- hexagonal ScMnO3, at 300 kelvin: r²SCAN+U lattice thermal conductivity 9.0 W/(m K), isotopically pure lattice thermal conductivity 9.0 W/(m K), lattice thermal conductivity in 100 nm grains 5.9 W/(m K), lattice thermal diffusivity 3.2 mm²/s, isochoric heat capacity 2.84 MJ/(m³ K), heat capacity weighted anharmonic linewidth percent of frequency 2.0